First-principles data

| Formula | Space group | System | Theory | Remark | Result |
|---|---|---|---|---|---|
| Cu7AgP4 | P-43m | - | PET-MAD-S 1.6 (machine-learned potential) | - | polycrystalline transverse sound velocity 2.266 km s⁻¹; Θ_D (elastic) 314.6 K |
| monoclinic Mg₅S₃Se₂ | Cm, #8 | -2.4% biaxial strain in the (001) plane | r2SCAN | - | mean atomic volume 23.6 A^3/atom |
| Mg3Pd2AuGa3 | P-62m | - | PET-OMat-S (machine-learned potential) | - | G_H 32.28 GPa; Hill Young's modulus E_H 85.28 GPa; elastic constant C11 145.2 GPa; elastic constant C12 64.24 GPa; elastic constant C13 65.33 GPa; elastic constant C33 77.48 GPa |
| rhombohedral La₂GaFeO₆ | R3̄, #148 | - | PBE0 | not the ground state; without LO-TO splitting | highest phonon wavenumber at q = 0 (without LO–TO splitting) 720 cm^-1 |
| monoclinic ScYAl₂N₄ | P2/m, #10 | - | r2SCAN | - | polycrystalline transverse sound velocity 5.236 km s⁻¹; Θ_D (elastic) 786.7 K |
| NaMg2InSeS3 | Cm | - | HSE06 | - | mean separation ⟨d⟩ between selenium and its 4 closest neighbors 2.637 Å; mean separation ⟨d⟩ between sulfur and its 4 closest neighbors 2.530 Å |
| orthorhombic RbCa₂Cl₅ | Immm, #71 | +1.2% shear strain between [010] and [100] | HSE06 | without LO-TO splitting | highest phonon wavenumber at q = 0 (without LO–TO splitting) 245 cm^-1 |
| rhombohedral Ga₅P₂As₂Sb | R3m, #160 | on the lattice of In5P2As2Sb | HISS | - | theoretical E_gap 0.00 eV |
| α-N | Pa3̄, #205 | at 2 GPa | vdW-DF-cx | doubtful: the result may have an error that comes from the set-up or the analysis | wavenumber of the lowest-lying optical phonon at the Brillouin zone centre (negative if imaginary) 72.65 cm^-1 |
| monoclinic PNO₂F₆ | C2/m, #12 | at 1 GPa | r²SCAN+D3(BJ) | - | mean atomic volume 11.1 A^3/atom |
| tetragonal Hf₂RhCu₃ | P4mm, #99 | at 8 GPa | r2SCAN | - | wavenumber of the lowest-lying optical phonon at the Brillouin zone centre (negative if imaginary) 82.15 cm^-1 |
| ZrCoAl5 | P4/mmm | - | PBEsol | - | intrinsic resistivity at 300 K 9.7 μΩ-cm |